Formula, System, Functional, Remark, "Segregation energy at the most favorable site relative to the corresponding bulk CoSi2 site, negative if segregating [eV]"
Cu substituting for Si at the Σ5 (310)[001] symmetric tilt grain boundary in fluorite CoSi2, 1.12 solute atoms per nm², PBEsol, not checked against measurements; a lower structure may exist, -1.15